Q: What does DFT-PBEsol give for the band of the C-H stretch of CH2 bonded to C and N (the higher in wavenumber of 2 such; 7 modes per cell) at the reacting site after the step O-H* + Hf(NEt2)4 → O-Hf(NEt2)3* + HNEt2 on SiO2(101) (α-cristobalite, 4.9 single silanols/nm²) (1.6 nm² supercell) (remark: not checked against measurements; the product may have lower forms)?
A: The IR band intensity per simulation cell (electric field along the surface normal) is 11 km/mol.

Q: What does rev-vdW-DF2 give for the band of the bend of SiH bonded to three Si (2 modes per cell) at the reacting site before the step N-H* + SiMe3(NMe2) → N-SiMe3* + HNMe2 on Si(100)-(2×1) with 0.5 ML NH2 and 0.5 ML H (one of each on every dimer, NH2 all on one side of the row) (1.2 nm² supercell) (remark: not checked against measurements)?
A: The IR band intensity per simulation cell (electric field along the surface normal) is 0.4 km/mol.